Simulation summary

Formula	Symmetry	Case	Functional	Remark	Result
amorphous HfO2 with 6.7 OH per 100 Å² of surface	-	reaction SiPh(OMe)3 → SiPh(OMe)2* + OMe* (SiPh(OMe)3 = trimethoxy(phenyl)silane), cell footprint 1.19 nm², gas pressure set to 10 Pa	transition-state theory on r2SCAN+rVV10	this method missed its lab check on sticking probabilities; a lower path may exist; a proton moves first, over the path's highest saddle; includes a surface proton's move; one patch of a glass that a learned potential made; other bonds change too; the product can fall back, so it assumes a further step that takes 1 s	log10(net TOF / s⁻¹) at 150 °C, without competing reactions 1.0; log10(net TOF / s⁻¹) at 250 °C, without competing reactions -1.0; log10(net TOF / s⁻¹) at 350 °C, without competing reactions -3.5; log10(net TOF / s⁻¹) at 450 °C, without competing reactions -5.3
TiO2 with a rutile-type crystal structure	-	(110) film strained 25% of the way to the lattice of SnO2, space group Ima2, the ideal rutile cell's axes a ≤ b	DFT-LDA	the same calculation in r2SCAN+rVV10 missed its lab check; functionals disagree on whether it's polar; the cell is polar, so this may be a frozen ferroelectric's response; its symmetry isn't settled; r2SCAN+rVV10 missed a lab check of how strain shifts anatase's soft mode; undoped rutile TiO2 comes out much too soft	polar soft-mode frequency ωSM along a 83 1/cm; soft-mode wavenumber along b 83 1/cm; c-axis soft-mode frequency 44 1/cm; soft-mode share of the a-axis lattice permittivity 0.33; Δε_soft/ε_ion along b 0.33; ratio of the soft-mode dielectric strength to the ionic permittivity along c 0.79
antipolar orthorhombic (Pbca) ZrO2 with Al on 6.25% of the cation sites and compensating vacancies on 1.56% of the O sites	-	clamped to the polar phase's (001) plane at -1% biaxial strain, in its own lowest orientation, one quasi-random Zr30Al2O63 cell	DFT-LDA	not checked against measurements	short lattice constant of the pseudocubic cell 4.950 angstrom; intermediate pseudocubic lattice parameter 5.049 angstrom; maximum pseudocubic lattice parameter 5.138 angstrom
bilayer HfS2 (antiparallel, AbC AcB stacking)	-	biaxially strained by +2%, stacking written from the bottom layer up, anion sites capitalized	r2SCAN+rVV10	not checked against measurements	interlayer distance between facing atomic planes 3.096 angstrom; electrostatic potential difference (vacuum above minus vacuum below) 15.5 mV; frequency of the shearing vibration between rigid layers 13.5 1/cm; interlayer breathing mode of rigid layers 30.4 1/cm; average electrostatic potential at the top-layer atoms relative to the bottom-layer atoms 9.9 mV; transferred electron density Δn (bottom layer → top layer) -0.38 ×10¹² cm⁻²
a-SiO2 with a surface Si-CH3 concentration of 4.1 × 10¹⁴ cm⁻²	-	etch step (*O)2Si(CH3)2 + H2O(g) → (*O)Si(CH3)2(OH) + *OH (H2O breaking the Si-O back bond), cleavage of the 1.64 Å bond of the Si initially coordinated by O at 1.64 and 1.65 Å and C at 1.84 and 1.85 Å, cell area 1.45 nm²	transition-state theory on HSE06-D3(BJ)//r2SCAN+rVV10	r2SCAN+rVV10 missed its lab check on barriers; a higher saddle may lie on the way; may include the release of crowding strain; one patch of a glass that a learned potential made; one site of one small amorphous model	log₁₀ of the barrier-crossing rate (s⁻¹ per free site) from the gas phase at 25 °C and 1 Torr -17.9; log₁₀ of the barrier-crossing rate (s⁻¹ per free site) from the gas phase at 250 °C and 1 Torr -9.3; log₁₀ of the barrier-crossing rate (s⁻¹ per free site) from the gas phase at 600 °C and 1 Torr -4.6; log10 of the rate constant in s⁻¹ for reaction from the adsorbed state at 25 °C -14.4; log10 of the rate constant in s⁻¹ for reaction from the adsorbed state at 250 °C -3.3; log10 of the rate constant in s⁻¹ for reaction from the adsorbed state at 600 °C 2.6
amorphous Si3N4 functionalized with fluorine at 4.3 atoms/nm² and NH at 4.3 groups/nm²	-	reaction N-H* + Hf(NMe2)4 → N-Hf(NMe2)3* + HNMe2 (Hf(NMe2)4 = tetrakis(dimethylamido)hafnium), in-plane cell area 1.16 nm²	optB88-vdW//r2SCAN+rVV10	r2SCAN+rVV10 missed its lab check on barriers; crowded by its periodic images; its edge-sharing tetrahedra may be unusually reactive; one patch of a glass that a learned potential made; the slab has a lower form	energy barrier with respect to the adsorbed state 0.60 eV; transition-state energy relative to the separated reactants -0.89 eV
Ru(0001) with no preadsorbed species	-	band of the umbrella of CH3 bonded to N (mixed with the antisymmetric deformation of CH3 bonded to N; 2 modes per cell) at the reacting site before the step NMe2* + H* → HNMe2 (earlier: HNMe2 dissociates at a bond to H), 1.0 nm² per periodic cell	r2SCAN+rVV10	such values missed their lab check in r2SCAN+rVV10	minimum harmonic wavenumber among the band's modes 1422 1/cm; upper end of the band's harmonic frequency range 1449 1/cm
heavily Be-doped GaN (P6₃mc) at a doping level of 9.2×10²⁰ cm⁻³ (2.08% of Ga replaced)	-	neutral dopants on a regular lattice, r2SCAN cell of the dopant-free crystal, SOC off	HSE06 on r2SCAN geometries	not checked against measurements	free-hole count per dopant 1; calculated bandgap of the undoped material 3.197 eV
a-InGaZnO (In:Ga:Zn = 2:3:1)	-	O atom (bonded to 2 Ga and 1 Zn; 2.67 Å from the defect) at an O vacancy holding one H (charge -1; as H on metal; the missing O was bonded to 1 In and 2 Ga; nearest metals Ga at 1.8 Å, Ga at 1.8 Å, In at 2.1 Å, Ga at 3.6 Å and Ga at 3.6 Å)	r2SCAN meta-GGA	such values missed their lab check; a learned potential made the glass; it may ionize in a larger cell; metals trap two of the electrons, and in HSE06 such forms are almost never as stable as charge +1	¹⁷O QCC (C_Q) 5.75 MHz; asymmetry parameter of the nuclear quadrupole interaction 0.14
TiN(100) slab, initially bare, with O surface coverage of 1.4 atoms per square nanometre	-	0.71 nm² slab cell	r2SCAN+rVV10	a rebuilt layer, which a real surface needn't reach; from a provisional projection	mean ICOHP per O–Ti bond, added O with 1 Ti neighbours -10.84 eV; mean ICOBI per O–Ti bond, added O with 1 Ti neighbors 2.04
Ni impurity at the coincidence-matched Cu(111)/Ta(110) (bcc) heterointerface	-	0.78 nm² of interface per solute atom, supercell with 14:10 surface cells, rotation angle 10.2°, in-plane strains in Ta of 3.1% and -2.7%	DFT (PBEsol)	the same calculation in r2SCAN missed its lab check; an idealized interface, with no sites tried inside the Ta; the conductor would break within itself first	Rice-Wang change in work of separation per solute atom, solute on the Ta fracture surface (negative if embrittling) 0.14 eV
the gas-phase dissociation RhCp(C2H4)2⁺ → Rh(C2H4)2⁺ + Cp	-	-	ωB97M-V//ωB97X-D3(BJ)	not checked against measurements; a ground state's spin is unsure	dissociation energy at 0 K 3.52 eV
gas-phase ligand exchange between SiF4 and Al(CH3)2Cl to form SiClF3 and Al(CH3)2F	-	-	r2SCAN-D4//ωB97X-D3(BJ)	not checked against measurements	relative enthalpy ΔH of the singlet TS in step 2 of 2 at 298 K (separated reactants as zero) 8.8 kJ mol⁻¹
anatase TiO2(101) with 3.4 HCl per nm² adsorbed on the clean surface	-	1.16 nm² slab cell	HSE06//r2SCAN+rVV10	-	highest occupied energy level of the slab with respect to vacuum -8.66 eV; vacuum-aligned CBM energy of the slab -5.29 eV
amorphous Ta2O5 with 4.7 OH per 100 Å² of surface	-	reaction O-H* + Hf(NMe2)4 → O-Hf(NMe2)3* + HNMe2 (Hf(NMe2)4 = tetrakis(dimethylamido)hafnium) at a full inhibitor layer of acetylacetone (enol) (bound by Hacac + OH* → C5H7O2* + H2O; 3.1 per nm²), less one molecule per cell,, cell footprint 1.27 nm², gas pressure set to 10 Pa	transition-state theory on optB88-vdW//r2SCAN+rVV10	not checked against measurements; one patch of a glass that a learned potential made; other bonds change too; the slab has a lower form; with estimated vibrations	log10(net TOF / s⁻¹) at 150 °C, without competing reactions 4.1; log10(net TOF / s⁻¹) at 250 °C, without competing reactions 4.1; log10(net TOF / s⁻¹) at 350 °C, without competing reactions 4.0
an adlayer of atomic O on Hf/N-terminated HfN(100)	-	1.03 nm² cell	harmonic free energies on r2SCAN+rVV10//rev-vdW-DF2	not checked against measurements; rough, and ignores reactions; a lower bound, as no denser layer was counted	equilibrium surface coverage at 200 °C under 10 Pa of O2 6.8 per nm²; equilibrium surface coverage at 300 °C under 10 Pa of O2 6.8 per nm²; equilibrium surface coverage at 400 °C under 10 Pa of O2 6.8 per nm²
Ag (silver)	Fm-3m, #225	F at a vacancy trap site, fluorine uptake from gaseous F2 at a site bordered by 12 Ag, counting the cost of creating the vacancy	PBEsol on rescaled r2SCAN geometries	not checked against measurements; it has a very soft mode at the vacancy, so its vibrations are rough	solution energy including r2SCAN zero-point energy -1.30 eV
the reaction BHF2* → BHF* + F* on Ir(211)	-	-	optB88-vdW//rev-vdW-DF2	the same calculation in rev-vdW-DF2 missed its lab check; only an estimate, as no saddle converged	ETS − EIS, with the adsorbed reactant as initial state 0.40 eV; apparent activation energy relative to the gas-phase reactant 0.12 eV
gaseous GeH3(tBu)⁺	-	doublet, cation of: (tert-butyl)germane	ωB97X-D3(BJ)	-	Ge(center)–H(ligand) distance 1.522 angstrom; Ge(center)–C(ligand) distance 2.256 angstrom; angle between the Ge–C and Ge–H bonds 100 degrees; θ_H-Ge-H 117 degrees
clean (111)-oriented platinum surface	-	one impact of a neutral 6.8 eV Xe atom, target at 0 K, bombarded at 45° to the normal, line of incidence 1.34 and 1.03 Å from two Pt atoms in the top surface plane	r2SCAN molecular dynamics	not checked against measurements; one trajectory, not a mean	substrate broken-bond count (final state) 0.00
gas-phase reaction BH2N(CH3)2 → BH2NCH3 + CH3	-	-	RPBE//PBE0-D3(BJ)	not checked against measurements	molar reaction enthalpy at 298 K 314.2 kJ mol⁻¹
F-43m GaAs host with beryllium incorporated at 3.7% of the gallium lattice positions (8.1×10²⁰ cm⁻³)	-	neutral dopants on a regular lattice, r2SCAN cell of the dopant-free crystal, SOC off	LAK on r2SCAN geometries	not checked against measurements	folding-corrected band slope dE/dk at the Fermi surface relative to the undoped band's 0.99; Fermi-surface spectral weight of the unfolded band 99 %; Be character of the band at the Fermi surface 0.9 %; replaced-atom character of the undoped band at the Fermi surface 1.1 %
the gas-phase ligand exchange WCl6 + SiH2Cl2 → WHCl5 + SiHCl3	-	-	r2SCAN-D4//ωB97X-D3(BJ)	not checked against measurements	ΔH of reaction at 298 K 6.8 kJ mol⁻¹
ordered In0.125Al0.875N	Cm, #8	tungsten-for-aluminum substitution, ordered compound, not a random alloy, Wyckoff site 4b, 4 × N at d_avg = 1.90 Å	HSE06 hybrid DFT	-	0–0 transition energy for electron capture starting from charge state +2 2.34 eV; dFC (electron capture, initial charge state +2) 0.79 eV; average phonon energy ⟨ħω⟩ for electron trapping at a defect of charge +2 93 meV; S (Huang–Rhys, lower bound) for e⁻ capture at q = +2 8.5; classical barrier height Eb for radiationless electron capture at defect charge +2 0.76 eV; luminescence band maximum for radiative capture of an electron by the defect with charge +2 1.55 eV